Simulation summary

Within PW91, aluminum niobate (P-4m2, #115) is found to have an enthalpy of formation of -2.7 eV/atom.
NiRuSi₄ (R-3m, #166) (at 3 GPa) was studied in PET-OMat-S (machine-learned potential), where its average volume per atom equals 14 Å3/atom.
Pb₃Sr (Pm-3m, #221) was studied in PBEsol (remark: doubtful), where its mean Fermi speed equals 5.496 10⁵ m/s.
Within BLYP, Al₂PtCo (P4/mmm, #123) is found to have a mean density of states in a window of roughly ±0.2 eV centred on E_F of 0.362 states/eV per atom, a mean Fermi speed of 6.155 10⁵ m/s, an electron spin polarization in an energy window around E_F of 15.41 % and a largest local magnetic moment (spin contribution) of 0.723 Bohr magnetons.
Within PET-OMat-S (machine-learned potential), CsCl-type RuZr is found to have a bulk modulus B_0 of 180 GPa.
C40 CrSi2 (P6222) (+2% uniaxial strain along [0001]) was studied in PBEsol, where its energy relative to the unstrained structure equals 5.265 meV atom⁻¹ and its stress along the uniaxial loading direction (positive for tension) equals 7.203 GPa.
ReMo (Cmm2, #35) was studied in PBE, where its average volume per atom equals 15 Å3/atom.
RbAgAu6S4 (Cm) (+2% uniaxial strain along [010], other dimensions held) was studied in PBE, where its conduction-band effective mass equals 0.37 m0.